Calculations on tetragonal Al2 Co1 Ir1 in P4/mmm with DFT-LDA (remark: doubtful) yield a maximum atom-resolved spin moment of 0.096 Bohr magnetons.
With optB88-vdW, we obtain for LuAuGe in P63mc an enthalpy of formation of -0.73 eV per atom.
Calculations on VNbN2 in P-6m2 with DFT-LDA yield a density of 7.611 g cm⁻³, a mean nearest-neighbour distance of 2.095 angstrom, a cell parameter a of 2.819 angstrom, a cell length c of 5.448 angstrom and a mean V–neighbor distance (6 nearest neighbors) of 2.066 angstrom.
With DFT (PBEsol), we obtain for orthorhombic Pd1 Pt1 Si2 in Pmc2_1 an electronic density of states near the Fermi level (within about 0.4 eV) of 0.266 states/eV per atom.